When gaseous Cr(CO)3 (name: tricarbonylchromium) is calculated with ωB97X-D3(BJ) (remark: a ground state's spin is unsure), the length of the shortest bond between central Cr and ligand C is 1.959 Å, the center-to-ligand d_max(Cr–C) is 1.989 Å, the smallest angle between two Cr–C bonds at the same Cr atom is 102 degrees and the maximum C-Cr-C angle is 155 degrees. When gaseous CrMe2⁺ (sextet, rearranged, cation of: dimethylchromium) is calculated with ωB97X-D3(BJ), the minimum interatomic separation between Cr and C is 2.486 Å. When gaseous Cr(CO)4 (name: tetracarbonylchromium) is calculated with ωB97X-D3(BJ), the length of the shortest bond between central Cr and ligand C is 1.832 Å, the center-to-ligand d_max(Cr–C) is 1.913 Å, the smallest angle between two Cr–C bonds at the same Cr atom is 88 degrees and the maximum C-Cr-C angle is 176 degrees.